DFT results

We ran MACE-MPA-0+D3(BJ) (machine-learned potential) on BaSrTi2O6 [P4/mmm] (-1.5% biaxial strain in the (110) plane) and found that its strain-induced change in total energy is 6.798 meV atom⁻¹ and its avg. in-plane stress (+ = tension) is -5.988 GPa. When 33R-SiC [R3m] ([1-100] axis strained uniaxially by -2%) is calculated with EDIP (force field), the strain-induced change in total energy is 5.083 meV atom⁻¹ and the tension-positive uniaxial stress is -7.851 GPa. When monoclinic InCrV2O8 [C2/m] ((001) in-plane biaxial strain of -3%, no out-of-plane cell relaxation) is calculated with PET-OMat-S (machine-learned potential), the strain-induced change in total energy is 17.00 meV atom⁻¹ and the avg. in-plane stress (+ = tension) is -7.117 GPa. We ran DFT (PBE) on pyrite-type SnO2 [Pa-3] (+2% (111) biaxial strain) and found that its strain-induced change in total energy is 9.047 meV atom⁻¹ and its avg. in-plane stress (+ = tension) is 6.295 GPa. We ran EAM (force field) on D0a TaNi3 (-3.6% axial strain along [001] at fixed cross-section) and found that its strain-induced change in total energy is 15.71 meV atom⁻¹ and its tension-positive uniaxial stress is -12.44 GPa. When trigonal ordered InSe0.75S0.25 [P3m1] ([1-100] axis strained uniaxially by +1%) is calculated with MACE-MPA-0+D3(BJ) (machine-learned potential), the strain-induced change in total energy is 0.540 meV atom⁻¹ and the tension-positive uniaxial stress is 0.585 GPa. We ran PBE+D3(BJ) on trigonal ordered W0.5Mo0.5Se2 [P-3m1] ([11-20] axis strained uniaxially by -0.5%) and found that its strain-induced change in total energy is 0.309 meV atom⁻¹ and its tension-positive uniaxial stress is -0.938 GPa. We ran PET-OMat-S (machine-learned potential) on galena (PbS) [Fm-3m] (-1.5% biaxial strain in the (001) plane) and found that its strain-induced change in total energy is 5.398 meV atom⁻¹ and its avg. in-plane stress (+ = tension) is -2.247 GPa. When CuAu-ordered Al0.5Ga0.5As ([100] axis strained uniaxially by -0.5%) is calculated with GFN1-xTB (tight binding), the strain-induced change in total energy is 0.141 meV atom⁻¹ and the tension-positive uniaxial stress is -0.407 GPa. We ran MACE-MPA-0 (machine-learned potential) on orthorhombic SrAl2TiO6 [Imm2] (-2% (010) biaxial strain) and found that its strain-induced change in total energy is 8.587 meV atom⁻¹ and its avg. in-plane stress (+ = tension) is -6.734 GPa. When cubic Ba2NiWO6 [Fm-3m] ([110]–[001] shear strain: +6.75%) is calculated with MACE-MPA-0 (machine-learned potential), the strain-induced change in total energy is 16.24 meV atom⁻¹ and the shear stress is 5.618 GPa. We ran r²SCAN+D4 on Cd2SSe [P4/mmm] (-1.6% uniaxial strain along [001]) and found that its strain-induced change in total energy is 1.992 meV atom⁻¹ and its tension-positive uniaxial stress is -1.909 GPa. We ran PET-MAD-S 1.6 (machine-learned potential) on triclinic La4LuSc3O12 [P-1] ([001] axis strained uniaxially by +1%) and found that its strain-induced change in total energy is 0.713 meV atom⁻¹ and its tension-positive uniaxial stress is 1.722 GPa. We ran PET-MAD-S 1.6+D3(BJ) (machine-learned potential) on triclinic Al2Ga4P3As3 [P1] (-3% axial strain along [010] at fixed cross-section) and found that its strain-induced change in total energy is 8.734 meV atom⁻¹ and its tension-positive uniaxial stress is -4.502 GPa. We ran PET-OMat-S (machine-learned potential) on Ti2Pt2SiGe [P-4m2] (+1.6% biaxial strain in the (001) plane, other dimensions held) and found that its strain-induced change in total energy is 9.230 meV atom⁻¹ and its avg. in-plane stress (+ = tension) is 5.080 GPa. We ran GFN1-xTB (tight binding) on monoclinic ordered GaP0.875Sb0.125 [Cm] ([010] axis strained uniaxially by +3%) and found that its strain-induced change in total energy is 5.892 meV atom⁻¹ and its tension-positive uniaxial stress is 2.665 GPa.